First-principles data

NaLiV2O4 (P-3m1) | PET-MAD-S 1.6 (machine-learned potential) (remark: without LO-TO splitting) | highest-frequency Γ mode without LO–TO splitting 747 cm⁻¹